First-principles data

[r²SCAN + SOC] Ba2 Mg1 O3 in C2/c, hole carriers: Seebeck coefficient at 900 K (doping 1e+18 per cm³) = 855 μV/K, Seebeck coefficient at 900 K (doping 1e+19 per cm³) = 657 μV/K, Seebeck coefficient at 900 K (doping 1e+20 per cm³) = 459 μV/K, Seebeck coefficient at 900 K (doping 1e+21 per cm³) = 264 μV/K